Calculations on Si3O4 (P21/c) with r²SCAN+rVV10 yield a formation energy of -2.2 eV atom⁻¹.

Experiment gives Pd2Si (P-62m) a formation enthalpy of -240 kJ/mol (298 K). With r²SCAN, we obtain for Pd2Si (P4/nmm, tetragonal) a formation energy of -0.6 eV atom⁻¹.

Calculations on Ni2PtMo (Pmm2, orthorhombic) with HSE (remark: doubtful: it includes the strain energy of another functional's geometry) yield a formation energy of 0.0 eV atom⁻¹.

Calculations on AuBaAs (P63/mmc, hexagonal) with PET-OMAD-S (machine-learned potential) yield a formation energy of -0.9 eV atom⁻¹.

With HSE, we obtain for MgGe2Zn2O5 (R3m, rhombohedral) a formation energy of -1.3 eV atom⁻¹.

Calculations on AlScYN3 (P3m1, trigonal) with rev-vdW-DF2 yield a formation energy of -1.7 eV atom⁻¹.

Calculations on AlGa7Se8 (P3m1, trigonal) with rVV10 yield a formation energy of -0.6 eV atom⁻¹.

With HSE, we obtain for CuNb4Sc (P4/mmm, tetragonal) (remark: doubtful: it includes the strain energy of another functional's geometry) a formation energy of 0.2 eV atom⁻¹.